r2SCAN gives a Ga atom (bonded to 5 O; 3.36 Å from the defect) at interstitial H (charge -1; as H on metal; nearest metals In at 1.8 Å, In at 1.8 Å, Ga at 2.7 Å, Ga at 3.1 Å and In at 3.2 Å) in amorphous InGaZnO4 (remark: such values missed their lab check; a learned potential made the glass; usually not the lowest form at this charge) a C_Q (e²qQ/h) of ⁷¹Ga of 19.7 MHz and a quadrupolar asymmetry parameter ηQ of 0.36.